ωB97X-D3(BJ) predicts that gaseous HfF4(PH3)⁺ (doublet, in loosely held pieces, cation of: tetrafluoro(phosphine)hafnium) has a zero point energy (ZPE) of 0.927 eV.

ωB97X-D3(BJ) predicts that gaseous Sn(OH)⁺ (singlet, cation of: hydroxotin) has a zero point energy (ZPE) of 0.302 eV.

ωB97X-D3(BJ) gives gaseous NbCl4 (name: niobium tetrachloride) a zero point energy (ZPE) of 0.138 eV, an ω_min (harmonic) of 83 1/cm and a highest harmonic vibrational frequency of 458 1/cm.

ωB97X-D3(BJ) predicts that gaseous Ru(OH)⁺ (quintet, cation of: hydroxoruthenium) has a zero point energy (ZPE) of 0.308 eV.

ωB97X-D3(BJ) predicts that gaseous IrCl(CO)⁻ (doublet, anion of: carbonylchloroiridium) has a zero point energy (ZPE) of 0.258 eV, an ω_min (harmonic) of 80 1/cm and a highest harmonic vibrational frequency of 1991 1/cm.

ωB97X-D3(BJ) predicts that gaseous SF2Cl⁻ (singlet, anion of: chlorodifluorosulfur) has a zero point energy (ZPE) of 0.144 eV.

ωB97X-D3(BJ) predicts that gaseous B(vinyl)2⁺ (singlet, cation of: divinylboron) has a zero point energy (ZPE) of 2.417 eV.

ωB97X-D3(BJ) gives gaseous MoH2F (name: fluorodihydridomolybdenum) a zero point energy (ZPE) of 0.366 eV.

ωB97X-D3(BJ) predicts that gaseous VOCl (name: chlorooxovanadium) has a zero point energy (ZPE) of 0.099 eV.

ωB97X-D3(BJ) gives gaseous TeH(SiH3) (name: hydrido(silyl)tellurium) a zero point energy (ZPE) of 0.870 eV, an ω_min (harmonic) of 154 1/cm and a highest harmonic vibrational frequency of 2269 1/cm.

ωB97X-D3(BJ) gives gaseous P(vinyl) (name: vinylphosphorus) a zero point energy (ZPE) of 1.156 eV, an ω_min (harmonic) of 624 1/cm and a highest harmonic vibrational frequency of 3278 1/cm.

ωB97X-D3(BJ) predicts that gaseous CoOCl⁻ (quartet, anion of: chlorooxocobalt) has a zero point energy (ZPE) of 0.092 eV.

ωB97X-D3(BJ) predicts that gaseous SbCl3(PH3) (name: trichloro(phosphine)antimony) has a zero point energy (ZPE) of 0.810 eV, an ω_min (harmonic) of 29 1/cm and a highest harmonic vibrational frequency of 2506 1/cm.

ωB97X-D3(BJ) predicts that gaseous RhBr3⁺ (quartet, cation of: rhodium tribromide) (remark: a ground state's spin is unsure; the ion may have a lower form) has a zero point energy (ZPE) of 0.075 eV.

ωB97X-D3(BJ) gives gaseous ScCl2(OMe)⁻ (doublet, anion of: dichloro(methoxo)scandium) a zero point energy (ZPE) of 1.158 eV, an ω_min (harmonic) of 42 1/cm and a highest harmonic vibrational frequency of 2990 1/cm.

ωB97X-D3(BJ) gives gaseous MoCl2(PMe3)⁻ (sextet, anion of: dichloro(trimethylphosphine)molybdenum) (remark: a ground state's spin is unsure) a zero point energy (ZPE) of 3.176 eV.

ωB97X-D3(BJ) gives gaseous ZrCl3(OPh)⁺ (doublet, cation of: trichloro(phenoxo)zirconium) a zero point energy (ZPE) of 2.680 eV.

ωB97X-D3(BJ) gives gaseous TaO(NH2)⁻ (doublet, anion of: amidooxotantalum) a zero point energy (ZPE) of 0.698 eV and a highest harmonic vibrational frequency of 3651 1/cm.

ωB97X-D3(BJ) gives gaseous TeO2(OH)2⁺ (doublet, cation of: dihydroxodioxotellurium) a zero point energy (ZPE) of 0.864 eV, an ω_min (harmonic) of 80 1/cm and a highest harmonic vibrational frequency of 3730 1/cm.

ωB97X-D3(BJ) predicts that gaseous SiH2(nBu)⁻ (singlet, anion of: butyldihydridosilicon) has a zero point energy (ZPE) of 3.708 eV.

ωB97X-D3(BJ) predicts that gaseous SiF4(NMe3)⁺ (doublet, in loosely held pieces, cation of: tetrafluoro(trimethylamine)silicon) has a zero point energy (ZPE) of 3.616 eV.

ωB97X-D3(BJ) predicts that gaseous ZrMeF3⁺ (doublet, cation of: trifluoro(methyl)zirconium) has a zero point energy (ZPE) of 1.055 eV, an ω_min (harmonic) of 51 1/cm and a highest harmonic vibrational frequency of 3216 1/cm.

ωB97X-D3(BJ) predicts that gaseous NF2Br (name: bromodifluoroamine) has a zero point energy (ZPE) of 0.239 eV.

ωB97X-D3(BJ) predicts that gaseous SiCl3(NEt2)⁺ (doublet, cation of: trichloro(diethylamino)silane) has a zero point energy (ZPE) of 3.983 eV.

ωB97X-D3(BJ) gives gaseous MoOF4⁻ (doublet, anion of: tetrafluorooxomolybdenum) a zero point energy (ZPE) of 0.317 eV, an ω_min (harmonic) of 71 1/cm and a highest harmonic vibrational frequency of 1092 1/cm.

ωB97X-D3(BJ) predicts that gaseous Ta(NEtMe)2 (name: bis(ethylmethylamido)tantalum) has a zero point energy (ZPE) of 6.026 eV.

ωB97X-D3(BJ) gives gaseous As(NCO)3⁺ (doublet, cation of: tris(isocyanato)arsine) a zero point energy (ZPE) of 1.130 eV.

ωB97X-D3(BJ) gives gaseous Sn(hmds)2 (name: bis(bis(trimethylsilyl)amido)tin) a zero point energy (ZPE) of 12.565 eV.

ωB97X-D3(BJ) gives gaseous RhCp(C4H6) (name: (butadiene)(cyclopentadienyl)rhodium) a zero point energy (ZPE) of 4.752 eV.

ωB97X-D3(BJ) predicts that gaseous BMe2Cl⁺ (doublet, cation of: chlorodimethylborane) has a zero point energy (ZPE) of 2.052 eV.

ωB97X-D3(BJ) gives gaseous ZnH(OtBu)⁺ (doublet, cation of: (tert-butoxo)hydridozinc) a zero point energy (ZPE) of 3.548 eV.

ωB97X-D3(BJ) gives gaseous InH(NMe2)2 (name: bis(dimethylamido)hydridoindium) a zero point energy (ZPE) of 4.621 eV.